{"compound": "DyCoSi₃", "space_group": "P6̄m2", "method": "r2SCAN", "rigidity modulus [GPa]": 105, "modulus of elasticity [GPa]": 251}